{"compound": "fluorinated (-111) surface of monoclinic HfO2 with 18.3 F atoms per nm²", "system": "ligand transfer F* + SnCl4 → Cl* + SnFCl3, which hands Cl to a top Hf atom (originally bonded to 5 F and 3 O), surface unit cell of 1.31 nm²", "method": "r2SCAN+rVV10", "remark": "the starting site has a lower form; the surface is metastable, as it has a lower form", "length of the Cl–Hf bond formed in the reaction, in the product geometry [Å]": 2.35}